Computed values

r2SCAN with semicore states gives the 24 In atoms in amorphous In-Zn oxide (In:Zn = 1:2) (defect-free, quenched sample 2) (remark: such values missed their lab check, which had only other elements; a learned potential made the glass) an overall mean magnitude of the ¹¹⁵In NMR quadrupolar coupling C_Q of 190 MHz, an average absolute nuclear quadrupole coupling constant (C_Q) of ¹¹⁵In for the 10 sites with 5-fold oxygen coordination of 188 MHz and an average absolute nuclear quadrupole coupling constant (C_Q) of ¹¹⁵In for the 12 sites with 6-fold oxygen coordination of 185 MHz.

r2SCAN with semicore states predicts that the 7 In atoms in amorphous 1:3:6 indium-gallium-zinc oxide (defect-free, quenched sample 4) (remark: such values missed their lab check, which had only other elements; a learned potential made the glass) has an overall mean magnitude of the ¹¹⁵In NMR quadrupolar coupling C_Q of 286 MHz, an average absolute nuclear quadrupole coupling constant (C_Q) of ¹¹⁵In for the 3 sites with 5-fold oxygen coordination of 284 MHz and an average absolute nuclear quadrupole coupling constant (C_Q) of ¹¹⁵In for the 4 sites with 6-fold oxygen coordination of 287 MHz.

r2SCAN gives the 28 In atoms in amorphous In-Ga-Zn oxide (In:Ga:Zn = 2:2:1) (defect-free, quenched sample 7) (remark: such values missed their lab check, which had only other elements; a learned potential made the glass) an overall mean magnitude of the ¹¹⁵In NMR quadrupolar coupling C_Q of 222 MHz, an average absolute nuclear quadrupole coupling constant (C_Q) of ¹¹⁵In for the 9 sites with 5-fold oxygen coordination of 295 MHz and an average absolute nuclear quadrupole coupling constant (C_Q) of ¹¹⁵In for the 18 sites with 6-fold oxygen coordination of 181 MHz.

LAK on r2SCAN geometries predicts that the 18 In atoms in a-InZnO (In:Zn = 1:3) (defect-free, quenched sample 1) (remark: such values missed their lab check, which had only other elements; a learned potential made the glass) has an overall mean magnitude of the ¹¹⁵In NMR quadrupolar coupling C_Q of 198 MHz, an average absolute nuclear quadrupole coupling constant (C_Q) of ¹¹⁵In for the 8 sites with 5-fold oxygen coordination of 212 MHz and an average absolute nuclear quadrupole coupling constant (C_Q) of ¹¹⁵In for the 9 sites with 6-fold oxygen coordination of 192 MHz.

r2SCAN predicts that the 24 In atoms in InGaZnO4 (amorphous, low density, 5.24 g/cm³) (defect-free, quenched sample 1) (remark: such values missed their lab check, which had only other elements; a learned potential made the glass) has an overall mean magnitude of the ¹¹⁵In NMR quadrupolar coupling C_Q of 226 MHz, an average absolute nuclear quadrupole coupling constant (C_Q) of ¹¹⁵In for the 18 sites with 5-fold oxygen coordination of 238 MHz and an average absolute nuclear quadrupole coupling constant (C_Q) of ¹¹⁵In for the 4 sites with 6-fold oxygen coordination of 160 MHz.

LAK on r2SCAN geometries gives the 60 In atoms in amorphous 10:1:1 indium-gallium-zinc oxide (defect-free, quenched sample 3) (remark: such values missed their lab check, which had only other elements; a learned potential made the glass) an overall mean magnitude of the ¹¹⁵In NMR quadrupolar coupling C_Q of 196 MHz, an average absolute nuclear quadrupole coupling constant (C_Q) of ¹¹⁵In for the 4 sites with 4-fold oxygen coordination of 215 MHz, an average absolute nuclear quadrupole coupling constant (C_Q) of ¹¹⁵In for the 22 sites with 5-fold oxygen coordination of 215 MHz, an average absolute nuclear quadrupole coupling constant (C_Q) of ¹¹⁵In for the 31 sites with 6-fold oxygen coordination of 181 MHz and an average absolute nuclear quadrupole coupling constant (C_Q) of ¹¹⁵In for the 3 sites with 7-fold oxygen coordination of 187 MHz.

r2SCAN predicts that amorphous 2:1:2 indium-gallium-zinc oxide (defect-free) (remark: such values missed their lab check, which had only other elements; a learned potential made the glass) has a mean absolute C_Q(¹¹⁵In), avg. of 4 quenched samples of 199 MHz, a mean ¹¹⁵In NQCC magnitude (C_Q, lowest of 4 quenched configurations) of 191 MHz, a maximum over 4 quenched structures of the average absolute quadrupolar coupling C_Q for ¹¹⁵In of 208 MHz and a scatter (1σ) of the mean size of the quadrupole coupling C_Q of ¹¹⁵In (over 4 quenched samples) of 8 MHz.

HSE06 on r2SCAN geometries gives the 36 In atoms in amorphous In-Ga-Zn oxide (In:Ga:Zn = 2:1:1) (defect-free, quenched sample 6) (remark: such values missed their lab check, which had only other elements; a learned potential made the glass) an overall mean magnitude of the ¹¹⁵In NMR quadrupolar coupling C_Q of 217 MHz, an average absolute nuclear quadrupole coupling constant (C_Q) of ¹¹⁵In for the 14 sites with 5-fold oxygen coordination of 227 MHz and an average absolute nuclear quadrupole coupling constant (C_Q) of ¹¹⁵In for the 21 sites with 6-fold oxygen coordination of 216 MHz.

HSE06 on r2SCAN geometries predicts that the 24 In atoms in amorphous 2:1:3 indium-gallium-zinc oxide (defect-free, quenched sample 1) (remark: such values missed their lab check, which had only other elements; a learned potential made the glass) has an overall mean magnitude of the ¹¹⁵In NMR quadrupolar coupling C_Q of 207 MHz, an average absolute nuclear quadrupole coupling constant (C_Q) of ¹¹⁵In for the 5 sites with 5-fold oxygen coordination of 232 MHz and an average absolute nuclear quadrupole coupling constant (C_Q) of ¹¹⁵In for the 18 sites with 6-fold oxygen coordination of 200 MHz.

LAK on r2SCAN geometries predicts that the 40 In atoms in amorphous In-Ga-Zn oxide (In:Ga:Zn = 5:1:3) (defect-free, quenched sample 4) (remark: such values missed their lab check, which had only other elements; a learned potential made the glass) has an overall mean magnitude of the ¹¹⁵In NMR quadrupolar coupling C_Q of 205 MHz, an average absolute nuclear quadrupole coupling constant (C_Q) of ¹¹⁵In for the 18 sites with 5-fold oxygen coordination of 226 MHz and an average absolute nuclear quadrupole coupling constant (C_Q) of ¹¹⁵In for the 22 sites with 6-fold oxygen coordination of 188 MHz.

LAK on r2SCAN geometries predicts that the 12 In atoms in amorphous 1:1:4 indium-gallium-zinc oxide (defect-free, quenched sample 3) (remark: such values missed their lab check, which had only other elements; a learned potential made the glass) has an overall mean magnitude of the ¹¹⁵In NMR quadrupolar coupling C_Q of 213 MHz, an average absolute nuclear quadrupole coupling constant (C_Q) of ¹¹⁵In for the 8 sites with 5-fold oxygen coordination of 196 MHz and an average absolute nuclear quadrupole coupling constant (C_Q) of ¹¹⁵In for the 4 sites with 6-fold oxygen coordination of 245 MHz.

LAK on r2SCAN geometries gives the 18 In atoms in amorphous 1:1:2 indium-gallium-zinc oxide (defect-free, quenched sample 6) (remark: such values missed their lab check, which had only other elements; a learned potential made the glass) an overall mean magnitude of the ¹¹⁵In NMR quadrupolar coupling C_Q of 198 MHz, an average absolute nuclear quadrupole coupling constant (C_Q) of ¹¹⁵In for the 8 sites with 5-fold oxygen coordination of 219 MHz and an average absolute nuclear quadrupole coupling constant (C_Q) of ¹¹⁵In for the 10 sites with 6-fold oxygen coordination of 181 MHz.

r2SCAN with semicore states predicts that the 18 In atoms in amorphous 1:2:1 indium-gallium-zinc oxide (defect-free, quenched sample 4) (remark: such values missed their lab check, which had only other elements; a learned potential made the glass) has an overall mean magnitude of the ¹¹⁵In NMR quadrupolar coupling C_Q of 212 MHz, an average absolute nuclear quadrupole coupling constant (C_Q) of ¹¹⁵In for the 7 sites with 5-fold oxygen coordination of 229 MHz and an average absolute nuclear quadrupole coupling constant (C_Q) of ¹¹⁵In for the 11 sites with 6-fold oxygen coordination of 201 MHz.

HSE06 on r2SCAN geometries predicts that the 30 In atoms in amorphous In-Ga-Zn oxide (In:Ga:Zn = 5:1:6) (defect-free, quenched sample 4) (remark: such values missed their lab check, which had only other elements; a learned potential made the glass) has an overall mean magnitude of the ¹¹⁵In NMR quadrupolar coupling C_Q of 193 MHz, an average absolute nuclear quadrupole coupling constant (C_Q) of ¹¹⁵In for the 3 sites with 4-fold oxygen coordination of 213 MHz, an average absolute nuclear quadrupole coupling constant (C_Q) of ¹¹⁵In for the 12 sites with 5-fold oxygen coordination of 194 MHz and an average absolute nuclear quadrupole coupling constant (C_Q) of ¹¹⁵In for the 15 sites with 6-fold oxygen coordination of 189 MHz.

LAK on r2SCAN geometries predicts that the 12 In atoms in a-InGaO (In:Ga = 1:5) (defect-free, quenched sample 1) (remark: such values missed their lab check, which had only other elements; a learned potential made the glass) has an overall mean magnitude of the ¹¹⁵In NMR quadrupolar coupling C_Q of 239 MHz, an average absolute nuclear quadrupole coupling constant (C_Q) of ¹¹⁵In for the 6 sites with 5-fold oxygen coordination of 258 MHz and an average absolute nuclear quadrupole coupling constant (C_Q) of ¹¹⁵In for the 6 sites with 6-fold oxygen coordination of 220 MHz.

r2SCAN gives the 36 In atoms in amorphous 3:1:2 indium-gallium-zinc oxide (defect-free, quenched sample 1) (remark: such values missed their lab check, which had only other elements; a learned potential made the glass) an overall mean magnitude of the ¹¹⁵In NMR quadrupolar coupling C_Q of 215 MHz, an average absolute nuclear quadrupole coupling constant (C_Q) of ¹¹⁵In for the 19 sites with 5-fold oxygen coordination of 224 MHz and an average absolute nuclear quadrupole coupling constant (C_Q) of ¹¹⁵In for the 15 sites with 6-fold oxygen coordination of 195 MHz.

HSE06 on r2SCAN geometries predicts that the 12 In atoms in amorphous 1:3:2 indium-gallium-zinc oxide (defect-free, quenched sample 3) (remark: such values missed their lab check, which had only other elements; a learned potential made the glass) has an overall mean magnitude of the ¹¹⁵In NMR quadrupolar coupling C_Q of 186 MHz, an average absolute nuclear quadrupole coupling constant (C_Q) of ¹¹⁵In for the 6 sites with 5-fold oxygen coordination of 206 MHz and an average absolute nuclear quadrupole coupling constant (C_Q) of ¹¹⁵In for the 6 sites with 6-fold oxygen coordination of 166 MHz.

r2SCAN with semicore states predicts that the 36 In atoms in amorphous 3:2:1 indium-gallium-zinc oxide (defect-free, quenched sample 2) (remark: such values missed their lab check, which had only other elements; a learned potential made the glass) has an overall mean magnitude of the ¹¹⁵In NMR quadrupolar coupling C_Q of 231 MHz, an average absolute nuclear quadrupole coupling constant (C_Q) of ¹¹⁵In for the 16 sites with 5-fold oxygen coordination of 231 MHz and an average absolute nuclear quadrupole coupling constant (C_Q) of ¹¹⁵In for the 18 sites with 6-fold oxygen coordination of 222 MHz.

LAK on r2SCAN geometries predicts that the 48 In atoms in amorphous In-Ga-Zn oxide (In:Ga:Zn = 4:1:1) (defect-free, quenched sample 4) (remark: such values missed their lab check, which had only other elements; a learned potential made the glass) has an overall mean magnitude of the ¹¹⁵In NMR quadrupolar coupling C_Q of 193 MHz, an average absolute nuclear quadrupole coupling constant (C_Q) of ¹¹⁵In for the 18 sites with 5-fold oxygen coordination of 211 MHz and an average absolute nuclear quadrupole coupling constant (C_Q) of ¹¹⁵In for the 28 sites with 6-fold oxygen coordination of 185 MHz.

r2SCAN gives the 72 In atoms in amorphous In2O3 (defect-free, quenched sample 3) (remark: such values missed their lab check, which had only other elements; a learned potential made the glass) an overall mean magnitude of the ¹¹⁵In NMR quadrupolar coupling C_Q of 197 MHz, an average absolute nuclear quadrupole coupling constant (C_Q) of ¹¹⁵In for the 3 sites with 4-fold oxygen coordination of 233 MHz, an average absolute nuclear quadrupole coupling constant (C_Q) of ¹¹⁵In for the 33 sites with 5-fold oxygen coordination of 196 MHz and an average absolute nuclear quadrupole coupling constant (C_Q) of ¹¹⁵In for the 36 sites with 6-fold oxygen coordination of 196 MHz.

r2SCAN with semicore states predicts that the 36 In atoms in a-InGaO (In:Ga = 1:1) (defect-free, quenched sample 3) (remark: such values missed their lab check, which had only other elements; a learned potential made the glass) has an overall mean magnitude of the ¹¹⁵In NMR quadrupolar coupling C_Q of 229 MHz, an average absolute nuclear quadrupole coupling constant (C_Q) of ¹¹⁵In for the 15 sites with 5-fold oxygen coordination of 284 MHz and an average absolute nuclear quadrupole coupling constant (C_Q) of ¹¹⁵In for the 21 sites with 6-fold oxygen coordination of 189 MHz.

HSE06 on r2SCAN geometries predicts that the 32 In atoms in amorphous 4:2:3 indium-gallium-zinc oxide (defect-free, quenched sample 6) (remark: such values missed their lab check, which had only other elements; a learned potential made the glass) has an overall mean magnitude of the ¹¹⁵In NMR quadrupolar coupling C_Q of 192 MHz, an average absolute nuclear quadrupole coupling constant (C_Q) of ¹¹⁵In for the 3 sites with 4-fold oxygen coordination of 158 MHz, an average absolute nuclear quadrupole coupling constant (C_Q) of ¹¹⁵In for the 19 sites with 5-fold oxygen coordination of 207 MHz and an average absolute nuclear quadrupole coupling constant (C_Q) of ¹¹⁵In for the 10 sites with 6-fold oxygen coordination of 173 MHz.

LAK on r2SCAN geometries predicts that the 60 In atoms in a-InZnO (In:Zn = 5:1) (defect-free, quenched sample 2) (remark: such values missed their lab check, which had only other elements; a learned potential made the glass) has an overall mean magnitude of the ¹¹⁵In NMR quadrupolar coupling C_Q of 197 MHz, an average absolute nuclear quadrupole coupling constant (C_Q) of ¹¹⁵In for the 31 sites with 5-fold oxygen coordination of 206 MHz and an average absolute nuclear quadrupole coupling constant (C_Q) of ¹¹⁵In for the 28 sites with 6-fold oxygen coordination of 190 MHz.

r2SCAN with semicore states gives the 36 In atoms in a-InZnO (In:Zn = 1:1) (defect-free, quenched sample 4) (remark: such values missed their lab check, which had only other elements; a learned potential made the glass) an overall mean magnitude of the ¹¹⁵In NMR quadrupolar coupling C_Q of 216 MHz, an average absolute nuclear quadrupole coupling constant (C_Q) of ¹¹⁵In for the 13 sites with 5-fold oxygen coordination of 255 MHz and an average absolute nuclear quadrupole coupling constant (C_Q) of ¹¹⁵In for the 23 sites with 6-fold oxygen coordination of 193 MHz.